First-principles data

1. dissociation of adsorbed Ti(C₂H₅)(CH₃)Cl₂ into adsorbed Ti(CH₃)Cl₂ and C₂H₅ on the Al-terminated Al₃Ti(110) surface: rev-vdW-DF2 (remark: this method missed its lab check) activation barrier from the adsorbed reactant 0.60 eV